We ran collision theory for hard spheres 5 Å across on the abstraction RuOF4(g) + SiH3(g) → RuOF3(g) + SiH3F(g) (remark: not checked against measurements; no saddle was found, and the real rate may be far lower) and found that its log10 of an upper limit on the rate constant (cm³ molecule⁻¹ s⁻¹) at 100 °C in the high-pressure limit is -9.4, its log10 of an upper limit on the rate constant (cm³ molecule⁻¹ s⁻¹) at 200 °C in the high-pressure limit is -9.3, its log10 of an upper limit on the rate constant (cm³ molecule⁻¹ s⁻¹) at 300 °C in the high-pressure limit is -9.3 and its log10 of an upper limit on the rate constant (cm³ molecule⁻¹ s⁻¹) at 400 °C in the high-pressure limit is -9.2.
When the gas-phase ligand exchange ZrF4 + SiH3N(CH3)2 → Zr(N(CH3)2)F3 + SiH3F is calculated with collision-limit rate theory on r²SCAN-D4//ωB97X-D3(BJ) (remark: not checked against measurements; no saddle was found, and the real rate may be far lower; a second search found a slower path, over a saddle), the log10 of an upper limit on the rate constant (cm³ molecule⁻¹ s⁻¹) at 100 °C in the high-pressure limit is -12.3, the log10 of an upper limit on the rate constant (cm³ molecule⁻¹ s⁻¹) at 200 °C in the high-pressure limit is -11.6, the log10 of an upper limit on the rate constant (cm³ molecule⁻¹ s⁻¹) at 300 °C in the high-pressure limit is -11.2 and the log10 of an upper limit on the rate constant (cm³ molecule⁻¹ s⁻¹) at 400 °C in the high-pressure limit is -10.9.